Computed values

compound, space group, system, theory, remark, result
cadmium zirconium oxide Cd6ZrO8, "Fm-3m, #225", -, r²SCAN+D3(BJ), -, conduction-band effective mass 0.22 mₑ
BiGaS3, P21/m, -, PET-OMAD-S (machine-learned potential), -, E_f -0.51 eV per atom
niobium gallium phosphide Nb2GaP, "R-3m, #166", lattice parameters set to Zr2GaP values, PBEsol, -, lowest optical phonon frequency at Γ (imaginary shown as negative) 133.3 1/cm; ab-plane electron-phonon resistivity at 300 K 72.12 micro-ohm cm; c-axis electron-phonon resistivity at 300 K 66.99 micro-ohm cm; electron-phonon coupling constant λ 1.132; electron mean free path (EMFP) at 300 K 1.906 nm
wurtzite ZnS, P63mc, "-4.5% uniaxial strain along [1-100], other dimensions held", r2SCAN, -, "strain energy 16.82 meV per atom; uniaxial stress (+ tensile, − compressive) -6.099 GPa"
CH3Cl, Cmc21, at 1.5 GPa, r²SCAN+D3(BJ), without LO-TO splitting, top zone-centre optical mode 3201 1/cm
beryllium cadmium selenide BeCdSe2, "P-4m2, #115", -, PBEsol, -, εs 10.1
ordered MgS0.25Se0.25Te0.5, "P3m1, #156", -, MACE-MPA-0 (machine-learned potential), -, C44 13.30 GPa; Poisson's ratio (Voigt–Reuss–Hill average) 0.344; longitudinal wave velocity of the polycrystalline aggregate 4.480 km s⁻¹; polycrystalline shear wave velocity 2.184 km s⁻¹; Debye temperature from elastic constants 235.9 K
ordered Ta1.5Nb2.5Pt, "Amm2, #38", -, HSE06, -, B0 206 GPa
Y4Te3Se4, C2/m, -, MACE-MPA-0 (machine-learned potential), -, B0 42 GPa
calcium rhodium gallium germanide CaRh3GaGe, "P-6m2, #187", -, HSE06, -, B0 145 GPa
B2AsP, "P-4m2, #115", periodic 2/2 multilayer, PBEsol, doubtful, εs 9.7
Y-Ru-Zn compound Y3Ru2Zn, "P4/mmm, #123", -, PBEsol, -, calculated electronic band gap 0.00 eV
BaNiBr6, R-3m, -, PBEsol, -, E_f -1.09 eV per atom
L12 Pd3Sn, Pm-3m, +0.75% biaxial strain in the (111) plane, PBEsol, -, lowest optical phonon frequency at Γ (imaginary shown as negative) 110.2 1/cm
CdAgSbO4, "I-4, #82", -, PBEsol, -, E_f -0.84 eV per atom
ordered BaGaAlSe3.5S0.5, "Cm, #8", -, HSE06, -, calculated electronic band gap 2.97 eV